crystal; theory; shortest interatomic distance across the interface [angstrom]; interfacial dipole [eV]
film of TaO2 (110) on Te (10-10); r2SCAN+rVV10; 2.70; -0.79